{"compound": "Ta5Cu", "space_group": "Cmmm", "method": "EAM (force field)", "K0 [GPa]": 158}
{"compound": "Mg2Sc2Cu", "space_group": "I4/mmm", "method": "SevenNet-0 (machine-learned potential)", "K0 [GPa]": 64}
{"compound": "Cd3HgSb4As3P", "space_group": "R3m", "method": "DFT (PBEsol)", "K0 [GPa]": 41}
{"compound": "magnesium beryllium arsenide MgBe2As2", "space_group": "P-3m1", "method": "r2SCAN meta-GGA", "K0 [GPa]": 83}